DFT results

Crystal & Symmetry & Functional & Result \\
\hline
Ti$_5$Ga$_3$S & P6$_3$/mcm & r2SCAN & quadrupole coupling size (S) 3.86 MHz; highest NQR line (S) 1.93 MHz \\
CoNiAl$_2$ & P4/mmm & r2SCAN & quadrupole coupling size (Ni) 2.41 MHz; highest NQR line (Ni) 1.20 MHz; field gradient Vzz (Al) 0.10 ×10²¹ V/m²; field gradient's asymmetry (Al) 0.00; quadrupole coupling size (Al) 0.348 MHz; highest NQR line (Al) 0.104 MHz \\
Sc$_4$Sb$_2$O & I4/mmm & r2SCAN & quadrupole coupling size (O) 2.49 MHz; highest NQR line (O) 0.746 MHz \\
FrSnAs & P6$_3$mc & r2SCAN+rVV10 & quadrupole coupling size (As) 67.7 MHz; highest NQR line (As) 33.9 MHz \\
C$_{14}$H$_{28}$MnN$_2$O$_{12}$S$_2$ & P$\bar{1}$ & r2SCAN+rVV10 & quadrupole coupling size (Mn) 30.5 MHz; highest NQR line (Mn) 9.04 MHz; field gradient Vzz (S) 1.51 ×10²¹ V/m²; field gradient's asymmetry (S) 1; quadrupole coupling size (S) 2.53 MHz; highest NQR line (S) 1.46 MHz \\
SrCuAsSe$_3$ & P2$_1$/m & r2SCAN & quadrupole coupling size (Cu) 11.3 MHz; highest NQR line (Cu) 5.68 MHz; field gradient Vzz (As) -5.54 ×10²¹ V/m²; field gradient's asymmetry (As) 0.18; quadrupole coupling size (As) 41.7 MHz; highest NQR line (As) 20.9 MHz \\
La$_3$Ru$_4$Ge$_4$ & I$\bar{4}$3m & r2SCAN & quadrupole coupling size (Ru) 22.7 MHz; highest NQR line (Ru) 6.80 MHz; field gradient Vzz (Ge) -9.65 ×10²¹ V/m²; field gradient's asymmetry (Ge) 0.00; quadrupole coupling size (Ge) 45.7 MHz; highest NQR line (Ge) 7.62 MHz \\
Mn$_2$Rh$_3$In & Cmmm & r2SCAN & quadrupole coupling size (In) 57.9 MHz; highest NQR line (In) 9.32 MHz \\